1. CsRb2ReO4 in I-42m: GGA-PBEsol bulk modulus 31 GPa
2. Pd$_6$Cd in No. 148: r²SCAN near-Fermi-level density of states (DOS, window half-width ≈ 0.2 eV) 0.962 states/eV per atom
3. Ba$_6$NiZn in No. 163: PET-OMat-S (machine-learned potential) atomic volume 51.6 A^3/atom
4. Sn2SiGe5C2 in Cm, +1% biaxial strain in the (001) plane: r²SCAN cell parameter a 12.64 angstrom, lattice constant b 3.812 angstrom, lattice constant c 9.460 angstrom, crystallographic density D$_x$ 5.457 g/cm3, average nearest-neighbour interatomic distance 2.220 angstrom, minimum distance from Sn to its nearest neighbors 2.261 angstrom
5. galena (lead sulfide) in No. 225: r²SCAN cell parameter a 5.975 angstrom, crystallographic density D$_x$ 7.451 g/cm3, average nearest-neighbour interatomic distance 2.987 angstrom, minimum distance from S to its nearest neighbors 2.987 angstrom, maximum distance from S to its first-shell neighbors 2.987 angstrom; vs expt.: a = 5.936 Å (cubic, 299 K), density 7.6 g/cm³ (cubic, 298 K)
6. Hg$_3$STe$_2$ in No. 156: GGA-PBEsol c$_{44}$ 11.18 GPa, Poisson's ratio (Hill) 0.367, isotropic aggregate V$_P$ 2.825 km/s, polycrystalline transverse sound velocity 1.295 km/s, θ$_D$ from elastic constants 137.5 K
7. C9H4BrN3S2 in P21/c: rVV10 average electron effective mass 4.96 m₀
8. Lu$_2$O$_2$Cl$_5$ in No. 65: TASK calculated bandgap 0.00 eV
9. ordered Zr$_2$In$_{0.5}$Ga$_{0.5}$ in No. 12: SevenNet-0 (machine-learned potential) (remark: doubtful: it relaxed to a cell whose proportions differ from the given one's by over 8%) shear modulus (VRH average) 17.32 GPa, E$_{VRH}$ 49.34 GPa, Poisson's ratio (Hill) 0.424, isotropic aggregate V$_P$ 4.336 km/s, polycrystalline transverse sound velocity 1.575 km/s, θ$_D$ from elastic constants 190.7 K
10. SnGeSTe in Pm, -3% uniaxial strain along [010]: TM (remark: doubtful: the gap is so narrow that the bands may be inverted) direction-averaged hole mass m$_h$ (harmonic mean) 0.321 m₀
11. Fe$_4$Pt$_3$Ni in No. 139: r²SCAN (remark: doubtful: it includes the strain energy of another functional's geometry) ΔE$_f$ -0.27 eV per atom
12. CaNiOS in No. 36: MACE-MPA-0 (machine-learned potential) atomic volume 17.3 A^3/atom
13. GaAl$_5$P$_5$As in No. 156: MS2 average electron effective mass 0.34 m₀
14. NbAl$_5$ in No. 155: TM ΔE$_f$ -0.24 eV per atom
15. Mg$_2$Cu in No. 164: WC ΔE$_f$ 0.12 eV per atom; vs expt.: Mg2Cu (Fddd): formation enthalpy -28.8 kJ/mol (298 K)
16. Ag$_2$Tl in No. 63: LDA atomic volume 19.0 A^3/atom
17. Cs2AuH5 in I4mm: HSE calculated bandgap 2.34 eV
18. C$_{14}$H$_4$S$_{12}$ in No. 2, uniaxial strain ε = +1% along [010]: M06-HF calculated bandgap 7.10 eV
19. PbH$_2$S$_2$ in No. 164: vdW-DF shear modulus (VRH average) 6.65 GPa, E$_{VRH}$ 17.66 GPa, c$_{11}$ 33.29 GPa, c$_{12}$ 22.02 GPa, c$_{13}$ 10.58 GPa
20. Li7Al in P-1: r²SCAN crystallographic density D$_x$ 0.844 g/cm3, average nearest-neighbour interatomic distance 2.832 angstrom, cell parameter a 5.105 angstrom, lattice constant b 5.171 angstrom, lattice constant c 5.928 angstrom, average nearest-neighbor distance at the 12-coordinate Li site 2.982 angstrom
21. TaV$_2$C$_2$ in No. 36: LDA (remark: doubtful: it includes the strain energy of another functional's geometry) ΔE$_f$ -0.53 eV per atom
22. CaScAl4 in Pmma: r²SCAN atomic volume 19.5 A^3/atom
23. PbMn2F6 in P-31m, on the lattice of PbCo2F6: r2SCAN+rVV10 total magnetic moment per atom 1.11 Bohr magnetons per atom
24. Mn2Ru2PtNi3 in C2/m, on the lattice of Mn2Fe2PtNi3: GGA-PBEsol total magnetic moment per atom 0.00 Bohr magnetons per atom